Simulation summary

A pair made of niobium replacing zirconium and chlorine replacing oxygen in baddeleyite (ZrO2) (charge 0, spin 1, on the O site with 3 Zr at a mean 2.09 Å, about C1 symmetry, nucleus: Zr with 6 O at 2.04 to 2.26 Å and 1 Cl at 2.62 Å, 3.6 Å from the atom with the most spin) was studied in PBEsol on HSE06 geometries (remark: not checked against measurements), where its ⁹¹Zr quadrupole coupling constant CQ equals -37.3 MHz.
Within DD-PBE0 on HSE06 geometries, Al on Hf's site next to F on O's site in HfZrO4 (Pc) (polar orthorhombic phase, Hf and Zr in alternate (001) planes, charge -1, spin 1/2, on the O site with 2 Hf and 1 Zr at a mean 2.11 Å, about C1 symmetry, nucleus: Zr with 6 O at 2.05 to 2.25 Å and 1 F at 2.56 Å, with the most spin) (remark: not checked against measurements) is found to have a ⁹¹Zr quadrupole coupling constant CQ of -55.8 MHz.